First-principles data

| compound | space group | system | functional | remark | result |
|---|---|---|---|---|---|
| the reaction Al(CH3CH(CH2)CH3)2(acac)* → Al(CH3CH(CH2)CH3)2* + acac* on Al/Sc-terminated Al3Sc(111) | - | acac: acetylacetonate | RPBE//rev-vdW-DF2 | this method puts whole depositions too far uphill | reaction energy relative to isolated adsorbed species, without coadsorbate interactions -0.72 eV |
| reaction in water in which H2O2, acting with the F⁻ anion, oxidizes the Si–Ge bond of SiH2(GeH3)-GeH3 (a molecular model of SiGe) | - | +3 explicit H2O, [preassociated etchant] = 1 M, stepwise oxidation | ωB97M-V/SMD//B3LYP-D4 | this method missed its lab check | electronic energy ΔE of the prereaction complex referenced to the free reactants -22.9 kJ/mol; electronic energy of the first transition structure (Si–O formation accompanied by H transfer) measured from the reactants at infinite separation 31.0 kJ/mol; electronic energy of INT (adduct) relative to infinitely separated reactants 27.4 kJ/mol; electronic energy of the second transition state relative to the separated reactants (Ge-O forms, Si-Ge breaks, O-O breaks and H transfer) 65.5 kJ/mol; electronic energy of the post-reactive complex measured from the reactants at infinite separation -444.0 kJ/mol |
| rutile TiO2 | - | (001) film strained 50% of the way to the lattice of SnO2, space group I-4, the ideal rutile cell's axes a ≤ b | PBEsol on r²SCAN+rVV10 geometries | this method missed its lab check; its symmetry isn't settled | ε_∞ along a 6.94; ε^∞_bb 6.94; optical permittivity ε_∞ along c 8.70 |
| TaN | P-6m2 | WC-type structure, in biaxial tension in (11-20), equal strains in the plane, free along its normal | r2SCAN | - | volumetric strain under a biaxial strain of 0.8% 1.2 %; volumetric strain under a biaxial strain of 2% 3.0 %; volumetric strain under a biaxial strain of 4% 6.3 %; volumetric strain under a biaxial strain of 6% 9.7 %; volumetric strain under a biaxial strain of 8% 13.1 %; volumetric strain under a biaxial strain of 10% 16.6 % |
| a-TiO2 with an OH site density of 4.1 sites/nm² | - | reaction MoCl5 → MoCl4* + Cl* at a full inhibitor layer of aniline (bound by aniline + OH* → C6H6N* + H2O; 2.7 per nm²), lateral cell area 1.46 nm², under 10 Pa of gas | transition-state theory on HSE06-D3(BJ)//r²SCAN+rVV10 | not checked against measurements; its electronic state is in doubt; one patch of a glass that a learned potential made; the product can fall back, so it assumes a further step that takes 1 s; with estimated vibrations | log10(net TOF / s⁻¹) at 250 °C, without competing reactions 4.1; log10(net TOF / s⁻¹) at 400 °C, without competing reactions 2.2; log10(net TOF / s⁻¹) at 550 °C, without competing reactions -0.7 |
| a-HfO2 with an OH site density of 6.7 sites/nm² | - | Mo(C6H6)2 adsorbed, lateral cell area 1.19 nm², under 10 Pa of gas | transition-state theory on rev-vdW-DF2//r²SCAN+rVV10 | not checked against measurements; a structure isn't fully relaxed; one patch of a glass that a learned potential made | common logarithm of the fraction of sites occupied by the intact molecule at equilibrium at 250 °C, disregarding reactions -4.3 |
| electron-induced dipolar dissociation of gaseous Y(NH2)3 into Y(NH2)2⁺ and NH2⁻ | - | - | CCSD(T)//ωB97X-D3(BJ) | not checked against measurements | 0 K thermochemical threshold energy 9.01 eV |
| acetic acid adsorbed on bare W(110) | - | coverage 0.88 per nm², reacted: split into C2H4O (on W) and O (on W), 1 C-O bond opened | rev-vdW-DF2 | the same calculation in r2SCAN+rVV10 missed its lab check; other products may be lower | adsorption energy of the reacted state relative to the gas-phase molecule (negative if exothermic) -2.84 eV |
| hexafluoroacetylacetone (enol) adsorbed on bare α-Al2O3(0001) | - | coverage 0.73 per nm², reacted: split into C5HO2F6 (on Al) and H (on O), 1 O-H bond opened | rev-vdW-DF2//r²SCAN+rVV10 | not checked against measurements; other products may be lower | adsorption energy of the reacted state relative to the gas-phase molecule (negative if exothermic) -2.71 eV |
| rutile GeO2 | P42/mnm | N on O's site, neutral, 1 unpaired electron, 1e20 defects/cm³ | HSE06 (partly with r²SCAN force constants) + T-matrix and Boltzmann transport | the same calculation in r2SCAN missed its lab check; leaves out scattering by the defect's spin or reorientation | lattice thermal conductivity perpendicular to the c axis at 300 K 42.5 W/m-K; lattice thermal conductivity along the c axis at 300 K 68.8 W/m-K |
| cubic Ir (iridium) | #225 | free-standing [111] nanowire (d = 0.44 nm), 7-atom repeat unit | r2SCAN | this method missed its lab check on elements' work functions; magnetic here, unlike the bulk, perhaps spuriously; counted from a Fermi level inside its gap | workfunction ϕ 4.91 eV |
| polar o-phase of ZrO2 (Pca2_1) with Ge substituting 3.12% of the cations and 3.12% of the O sites left vacant without charge compensation | - | at zero stress, one Zr31GeO62 SQS realization, spatially uniform switching, roles of polar and spacer layers exchanged | r²SCAN+rVV10 | - | V_TS per cation 34.05 Å3; computed energy band gap (at the transition state) 1.86 eV |
| gaseous AsOCl3 | - | name: trichlorooxoarsenic | ωB97X-D3(BJ) | - | zero-point vibrational energy (ZPVE) 0.213 eV; lowest harmonic wavenumber ν̃_min 153 cm^-1; highest harmonic vibrational frequency 1054 cm^-1 |
| the gas-phase dissociative ionization e⁻ + GaBr3(OMe2) → GaBr2(OMe2)⁺ + Br + 2 e⁻ | - | - | r²SCAN-D4//ωB97X-D3(BJ) | not checked against measurements | 0 K thermochemical threshold energy 10.30 eV |
| gas-phase dissociation Sn(dmamp)⁻ (rearranged) → Sn + dmamp⁻ | - | dmamp: 1-dimethylamino-2-methyl-2-propoxo | ωB97M-V//ωB97X-D3(BJ) | not checked against measurements; an atom's spin-orbit lowering may be too small | energy of dissociation at 0 K 2.21 eV |
| formation of MoONCl3* and H* from MoO(NH)Cl3* on the Mo/N-terminated β-Mo2N(001) slab | - | - | rev-vdW-DF2 | this method missed its lab check; a much lower path may exist | activation energy from the adsorbed reactant 1.87 eV |